| formula | symmetry | method | result |
|---|---|---|---|
| orthorhombic Nb3C | Pmmn | r²SCAN | elastic tensor component C44 83.9 GPa; elastic tensor component C55 70.9 GPa; elastic tensor component C66 95.7 GPa |
| tetragonal Sr3Sc2O5Br2 | I4/mmm | r2SCAN+rVV10 | theoretical Eg^dir 4.81 eV |
| orthorhombic Y3Ni3Al | Cmcm | r²SCAN | width of the photon-energy range with hyperbolic dispersion 0.00 eV; average interband contribution to Im(ε) in the 800–2500 nm range 43 |
| orthorhombic Sr2ZnAs2 | Cmc21 | r2SCAN+rVV10 | conduction-band density-of-states effective mass 0.16 m_e; Nc at 300 K 1.5e+18 cm^-3; energy separation to the next conduction band 0.80 eV; hole mass 0.42 m_e; valence-band density-of-states effective mass 0.53 m_e; effective DOS Nv (T = 300 K) 9.8e+18 cm^-3 |